DFT results

When an In atom (neighbours O at 2.12, 2.17, 2.19, 2.24, 2.24 and 2.25 Å; nearest metal In at 3.19 Å; 2.73 Å from the defect) at interstitial H (charge +1; as a hydroxyl; nearest metals In at 2.7 Å, In at 2.7 Å, Ga at 2.9 Å, In at 3.6 Å and Ga at 4.0 Å) in amorphous InGaZnO4 of low density (5.53 g/cm³) is calculated with LAK on r2SCAN geometries (remark: such values missed their lab check, which had only other elements; a learned potential made the glass; the sign means little, as η is near 1), the indium-115 quadrupolar coupling C_Q is -159 MHz and the quadrupolar asymmetry is 0.93.